DFT results

DFT (r2SCAN) predicts that Cd on the Al site in MnCo₂Al [P4/mmm] (1 out of 8) has a density of states within about 0.4 eV of the Fermi level of 0.706 states/eV per atom, a spin polarisation near the Fermi level of -3.25 %, a net spin moment of the cell of 37.39 μB and a largest spin moment on one atom of 3.168 μB.
DFT (r2SCAN) gives U₂Co₃Ge [P6₃/mmc] a density of states within about 0.4 eV of the Fermi level of 0.979 states/eV per atom, a spin polarisation near the Fermi level of 23.75 % and a largest spin moment on one atom of 1.303 μB.
BEEF-vdW gives a neutral interstitial H atom in ScZnIn₂ [Cmcm] (32-atom simulation cell) a density of states within about 0.4 eV of the Fermi level of 0.441 states/eV per atom.
DFT-PBEsol predicts that TaPt₂Al₅ [Fmmm] has a density of states within about 0.4 eV of the Fermi level of 0.322 states/eV per atom.
HISS predicts that a neutral Zn-on-La antisite in CaLa₂Zn₃ [P4/mmm] (24-atom simulation cell) has a density of states within about 0.4 eV of the Fermi level of 0.613 states/eV per atom.
MS-PBEl predicts that Na substituting for Si in Zr2Si [I4/mcm] (25% Na) has a density of states within about 0.4 eV of the Fermi level of 0.715 states/eV per atom.
hybrid DFT (HSE06) predicts that a neutral Au-on-Si antisite in YAuSi [P6₃/mmc] (24-atom simulation cell) has a density of states within about 0.4 eV of the Fermi level of 0.380 states/eV per atom.
DFT (r2SCAN) predicts that RuCoAl₂ [Pmm2] has a density of states within about 0.4 eV of the Fermi level of 0.539 states/eV per atom.
r2SCAN-L gives Sc₄FeAl₃ [P4/mmm] a density of states within about 0.4 eV of the Fermi level of 0.413 states/eV per atom.
SOGGA predicts that Sc₃Fe₂Co₇ [R3̄m] has a density of states within about 0.4 eV of the Fermi level of 1.178 states/eV per atom, a spin polarisation near the Fermi level of -39.62 % and a largest spin moment on one atom of 2.272 μB.
r2SCAN+SOC predicts that the neutral In vacancy in Mg₇In [C2/m] (32-atom simulation cell) has a density of states within about 0.4 eV of the Fermi level of 0.404 states/eV per atom.
SCAN+rVV10 predicts that a neutral Zr-on-Nb antisite (site 2 of 2) in ZrNb2N3 [R32] (48-atom cell) has a density of states within about 0.4 eV of the Fermi level of 0.327 states/eV per atom.